compound & space group & system & method & result \\
\hline
Ba3B2N4 & P212121 & (011) surface, ending in half a plane of Ba2N2 over Ba & r2SCAN meta-GGA & offset of occupied surface levels above the VB edge 0.20 eV; empty surface state depth below E$_C$ 0.69 eV; mean of the two principal surface stresses (tension positive) 1.0 N/m \\
(1 1 2)-oriented ZnCaF$_4$ surface & I4$_1$/a & outermost layer F, subsurface 2 F & r2SCAN meta-GGA & offset of occupied surface levels above the VB edge 0.73 eV; mean of the two principal surface stresses (tension positive) 1.0 N/m \\
(1 0 0)-oriented sodium ditellurite surface & C2/c & outermost layer O, subsurface NaO & r2SCAN meta-GGA & offset of occupied surface levels above the VB edge 0.28 eV; mean of the two principal surface stresses (tension positive) 0.7 N/m \\
(2 1 1)-oriented Ruddlesden-Popper TiYNaO$_4$ surface & Pbcm & outermost layer O (out of Na$_2$O), subsurface 2 Na (out of Na$_2$O) and 2 O & r2SCAN meta-GGA & offset of occupied surface levels above the VB edge 0.22 eV; empty surface state depth below E$_C$ 0.13 eV; mean of the two principal surface stresses (tension positive) 1.1 N/m \\
AlN & F-43m & (110) surface, ending in AlN over AlN & r2SCAN meta-GGA & offset of occupied surface levels above the VB edge 0.55 eV; mean of the two principal surface stresses (tension positive) -1.0 N/m \\
(1 0 3)-oriented Mn$_2$Ba$_2$OSe$_2$F$_2$ surface & I4/mmm & outermost layer a half layer of MnO, subsurface Se & r2SCAN meta-GGA & offset of occupied surface levels above the VB edge 0.20 eV; mean of the two principal surface stresses (tension positive) 1.0 N/m \\
(1 0 0)-oriented MgBa$_2$B$_2$S$_6$ surface & C2/m & outermost layer S, subsurface Ba & r2SCAN meta-GGA & offset of occupied surface levels above the VB edge 0.25 eV; mean of the two principal surface stresses (tension positive) 0.9 N/m \\
(1 1 0)-oriented yttrium gallium garnet surface & Ia$\bar{3}$d & outermost layer a half layer of Ga, subsurface O & r2SCAN meta-GGA & offset of occupied surface levels above the VB edge 1.19 eV; empty surface state depth below E$_C$ 0.42 eV; mean of the two principal surface stresses (tension positive) 0.0 N/m \\
(0 1 1)-oriented MgAg$_2$F$_8$ surface & P2$_1$/c & outermost layer F, subsurface F (out of AgF), Ag (out of AgF), F and F & r2SCAN meta-GGA & offset of occupied surface levels above the VB edge 0.94 eV; mean of the two principal surface stresses (tension positive) 0.1 N/m \\
(0 0 1)-oriented vanadium oxytrifluoride surface & P2$_1$/c & outermost layer F, subsurface O & r²SCAN+rVV10 & offset of occupied surface levels above the VB edge 0.17 eV; mean of the two principal surface stresses (tension positive) 0.0 N/m \\
(1 0 0)-oriented barytocalcite barium calcium carbonate surface & - & outermost layer 3 O, subsurface Ca & r2SCAN meta-GGA & offset of occupied surface levels above the VB edge 0.24 eV; empty surface state depth below E$_C$ 0.21 eV; mean of the two principal surface stresses (tension positive) 0.5 N/m \\
(1 1 0)-oriented zirconium germanate surface & I4$_1$/amd & outermost layer 2 O, subsurface ZrGe & r2SCAN meta-GGA & offset of occupied surface levels above the VB edge 0.29 eV; empty surface state depth below E$_C$ 0.37 eV; mean of the two principal surface stresses (tension positive) 2.9 N/m \\
(1 0 1)-oriented barium thiosilicate surface & Pnma & outermost layer 2 S, subsurface Ba and S & r²SCAN+rVV10 & offset of occupied surface levels above the VB edge 0.54 eV; empty surface state depth below E$_C$ 0.36 eV; mean of the two principal surface stresses (tension positive) 0.3 N/m \\
(0 0 1)-oriented CuYCaSe$_3$ surface & Cmcm & outermost layer a half layer of CaCuSe, subsurface Se & r2SCAN meta-GGA & offset of occupied surface levels above the VB edge 0.50 eV; mean of the two principal surface stresses (tension positive) -0.2 N/m \\
CaF2 & Fm-3m & (110) surface, ending in half a plane of CaF2 over CaF2 & r2SCAN meta-GGA & offset of occupied surface levels above the VB edge 0.18 eV; mean of the two principal surface stresses (tension positive) 0.9 N/m \\
sphene (calcium titanium silicate) & C2/c & (1 1 0) surface, outermost layer O, subsurface CaSiO & r2SCAN meta-GGA & offset of occupied surface levels above the VB edge 0.85 eV; mean of the two principal surface stresses (tension positive) 2.0 N/m \\
K2(OH)Br & P21/m & (012) surface, ending in KHBr over O & r2SCAN meta-GGA & offset of occupied surface levels above the VB edge 0.12 eV; mean of the two principal surface stresses (tension positive) 0.2 N/m \\
(1 1 2)-oriented nickel selenate surface & Cmcm & outermost layer O, subsurface O & r²SCAN+U & offset of occupied surface levels above the VB edge 0.42 eV; empty surface state depth below E$_C$ 0.12 eV; mean of the two principal surface stresses (tension positive) 0.9 N/m \\
(1 0 0)-oriented NbCuO$_3$F surface & P$\bar{1}$ & outermost layer F, subsurface CuNbO$_2$ & r2SCAN meta-GGA & offset of occupied surface levels above the VB edge 0.14 eV; mean of the two principal surface stresses (tension positive) 1.1 N/m \\
NaBaPdH3 & P63/mmc & (10-10) surface, ending in half a plane of Na over 2 H & r2SCAN meta-GGA & offset of occupied surface levels above the VB edge 0.22 eV; mean of the two principal surface stresses (tension positive) 0.6 N/m \\
(0001)-oriented hexagonal GaInO$_3$ surface & - & outermost layer a half layer of GaO, subsurface O & r2SCAN meta-GGA & offset of occupied surface levels above the VB edge 0.18 eV; mean of the two principal surface stresses (tension positive) 3.0 N/m \\
(0 1 0)-oriented beta-copper gallium oxide surface & - & outermost layer O, subsurface CuGa & r2SCAN meta-GGA & offset of occupied surface levels above the VB edge 0.36 eV; mean of the two principal surface stresses (tension positive) -2.2 N/m \\
(1 1 0)-oriented Al$_3$Li$_4$Ge$_3$O$_{12}$Br sodalite surface & - & outermost layer a half layer of AlGe, subsurface 2 O & r2SCAN meta-GGA & offset of occupied surface levels above the VB edge 0.76 eV; mean of the two principal surface stresses (tension positive) 0.5 N/m \\
(0 1 $\bar{1}$)-oriented Ba$_2$UO$_{10}$P$_2$ surface & P$\bar{1}$ & outermost layer O, subsurface 2 O & r2SCAN meta-GGA & offset of occupied surface levels above the VB edge 0.14 eV; mean of the two principal surface stresses (tension positive) 0.6 N/m \\
(10$\bar{1}$1)-oriented rubidium hexafluoroantimonate surface & R$\bar{3}$ & outermost layer a half layer of Rb, subsurface F & r2SCAN meta-GGA & offset of occupied surface levels above the VB edge 0.13 eV; mean of the two principal surface stresses (tension positive) -0.2 N/m \\
(0 1 0)-oriented thortveitite-type scandium pyrogermanate surface & - & outermost layer Sc, subsurface 2 O & r2SCAN meta-GGA & offset of occupied surface levels above the VB edge 0.65 eV; mean of the two principal surface stresses (tension positive) 0.1 N/m \\
chiolite (Al$_3$Na$_5$F$_{14}$) & - & (0 0 1) surface, outermost layer a half layer of Na, subsurface F & r2SCAN meta-GGA & offset of occupied surface levels above the VB edge 0.19 eV; mean of the two principal surface stresses (tension positive) -0.4 N/m \\
zinkosite (zinc sulfate) & - & (1 0 0) surface, outermost layer O, subsurface S and 3 O & r2SCAN meta-GGA & offset of occupied surface levels above the VB edge 0.84 eV; empty surface state depth below E$_C$ 0.15 eV; mean of the two principal surface stresses (tension positive) 0.4 N/m \\
NbBaF7 & No. 11 & (10-1) slab, F termination above 2 F & r2SCAN meta-GGA & offset of occupied surface levels above the VB edge 0.42 eV; mean of the two principal surface stresses (tension positive) 0.3 N/m \\
(1 2 1)-oriented La$_3$VO$_8$H$_3$ surface & P2$_1$/m & outermost layer H (out of VO$_2$H), subsurface O (out of O$_2$H), OH (out of O$_2$H), 4 O, VO$_2$ (out of VO$_2$H) and 3 La & r²SCAN+U & offset of occupied surface levels above the VB edge 0.10 eV; empty surface state depth below E$_C$ 0.21 eV; mean of the two principal surface stresses (tension positive) 1.2 N/m \\
(1 0 $\bar{1}$)-oriented Fe$_2$Rb$_4$O$_5$ surface & C2/c & outermost layer Rb, subsurface a half layer of O and Rb$_2$Fe$_2$O$_3$ & r²SCAN+U & offset of occupied surface levels above the VB edge 0.48 eV; empty surface state depth below E$_C$ 0.37 eV; mean of the two principal surface stresses (tension positive) 0.3 N/m \\
Al2SiO5 & Pnnm & (010) surface, ending in AlO2 (out of AlO4) over half a plane of Si, 2 O (out of AlO4) and O & r2SCAN meta-GGA & offset of occupied surface levels above the VB edge 0.29 eV; empty surface state depth below E$_C$ 0.51 eV; mean of the two principal surface stresses (tension positive) -0.7 N/m \\